HSE06 run on MgPtNiIn [F-43m, cubic], ε_[111] = -1%, uniaxial finished: density of states within about 0.2 eV of the Fermi level = 0.363 states/eV per atom, mean Fermi velocity = 9.505 10⁵ m/s
PBEsol run on CuCo2Sn2 [Pmma, orthorhombic], ε_biax = +0.8% in the (100) plane finished: lattice constant a = 5.141 Å, lattice constant b = 4.098 Å, lattice constant c = 7.134 Å, density = 9.255 g/cm³, mean distance to the nearest neighbour = 2.538 Å, shortest distance from Sn to its first shell of neighbours = 2.520 Å
HSE06 run on HfTiMo2N2 [Pm], +6.75% shear strain between [001] and [010] finished: density of states within about 0.2 eV of the Fermi level = 0.329 states/eV per atom
HSE06 run on ordered Cu2Zn0.5Cd0.5GeSSe3 [Cm, monoclinic] finished: volume = 21.9 Å³ per atom